Simulation summary

According to HSE06 ΔSCF on r²SCAN+rVV10 geometries, a Si atom (bonded to 3 C and Cl) of intact adsorbed SiMe3Cl on bare Si(100), with buckled dimers (p(2×2)) (coverage 0.85 per nm²) (remark: its lab check passed, but had no case like this; at best metastable, as a reacted form is lower; less sure, as electrons probably drifted into a level that the hole pulls down) has a core-level Si 2p3/2 binding energy (from the vacuum level of the adsorbate-free surface, calibrated to one measured line) of 107.02 eV and a core-level Si 2p3/2 binding-energy shift (relative to the substrate's own line) of 2.72 eV.